{"compound": "RbAlSe2O8", "space_group": "P-3m1, no. 164", "system": "pressurized to 8 GPa", "method": "r2SCAN meta-GGA", "V/N [Å^3/atom]": 13.4}
{"compound": "Hf3Zr3PtCu", "space_group": "R3, no. 146", "method": "HSE06 hybrid DFT", "remark": "without LO-TO splitting", "ω_max(Γ) [1/cm]": 228}
{"compound": "B-Ta2O5", "system": "(001) biaxial strain, ε∥ = +1.5%, ε⊥ = 0", "method": "MACE-MPA-0+D3(BJ) (machine-learned potential)", "strain energy [meV per atom]": 5.671, "direction-averaged in-plane stress σip (positive for tension) [GPa]": 4.864}
{"compound": "SnGeP2", "space_group": "I-42d, no. 122", "method": "optB88-vdW", "mean density of states in a window of roughly ±0.2 eV centred on EF [states/eV per atom]": 0.151}
{"compound": "PbSnHgSe3", "space_group": "Imm2, no. 44", "method": "DFT-LDA", "remark": "doubtful: it includes the strain energy of another functional's geometry", "formation energy per atom [eV/atom]": -0.33}
{"compound": "AlO", "space_group": "P41212, no. 92", "method": "r2SCAN meta-GGA", "theoretical minimum direct band gap [eV]": 3.444}
{"compound": "C4H4I2ZnN2", "space_group": "Imma, no. 74", "method": "optB88-vdW", "remark": "doubtful: it includes the strain energy of another functional's geometry", "formation energy per atom [eV/atom]": -0.18}
{"compound": "BaLuAgS3", "space_group": "Cmcm, no. 63", "system": "under biaxial strain of -0.5% in the (001) plane", "method": "r2SCAN meta-GGA", "harmonic average of the effective mass of holes over crystal directions [m_e]": 0.611, "strain energy [meV per atom]": 0.589, "direction-averaged in-plane stress σip (positive for tension) [GPa]": -0.639}
{"compound": "In3Al2N2As3", "space_group": "R3m, no. 160", "method": "DFT (PBEsol)", "mean density of states in a window of roughly ±0.2 eV centred on EF [states/eV per atom]": 0.077}
{"compound": "CaCdAl4Ge2", "space_group": "R-3m, no. 166", "method": "PET-OMat-S (machine-learned potential)", "incompressibility [GPa]": 49}
{"compound": "C4H16Cl4FeN2", "space_group": "P21/c, no. 14", "system": "pressurized to 2 GPa", "method": "DFT-LDA", "theoretical band-gap energy [eV]": 0.00}
{"compound": "Zr3SSe5", "space_group": "Cm, no. 8", "method": "r2SCAN+rVV10", "theoretical density [g/cm³]": 5.118, "nearest-neighbor distance averaged over all atoms [Å]": 2.645, "a-axis lattice constant [Å]": 13.93, "lattice parameter b [Å]": 3.771, "cell parameter along the c axis [Å]": 8.977, "lattice parameter β (conventional cell) [degrees]": 105.4}
{"compound": "Y4C3", "space_group": "I-43d, no. 220", "method": "DFT (PBEsol)", "V/N [Å^3/atom]": 16.8}
{"compound": "Sr2ZrTiO6", "space_group": "Fm-3m, no. 225", "method": "HSE06 hybrid DFT", "remark": "doubtful", "harmonic average of the effective mass of holes over crystal directions [m_e]": 1.175}
{"compound": "Sn2CdBi2", "space_group": "I4/mmm, no. 139", "method": "r2SCAN meta-GGA", "V/N [Å^3/atom]": 30.3}
{"compound": "NiGaSi2O6", "space_group": "R3, no. 146", "system": "100% unlike-species pairs, R3 ordering", "method": "r2SCAN meta-GGA", "a-axis lattice constant [Å]": 4.848, "cell parameter along the c axis [Å]": 12.62, "theoretical density [g/cm³]": 5.443, "nearest-neighbor distance averaged over all atoms [Å]": 1.813}